Simulation summary

Q: What does r2SCAN+rVV10 give for the band of the Si-H stretch of SiH2 bonded to two O (2 modes per cell) at the reacting site after the step O-SiH2I* + H2O → O-SiH2(OH)* + HI (earlier: SiH2I2 binds at O-H and loses I as HI) on α-cristobalite SiO2(101) surface with 4.9 single silanol groups per nm² (computational cell 1.6 nm² in area) (remark: the product may have lower forms)?
A: The average bond length for the stretching mode is 1.475 angstrom and the k∥ (Cartesian, interatomic, along the bond) is 17.2 eV/Å².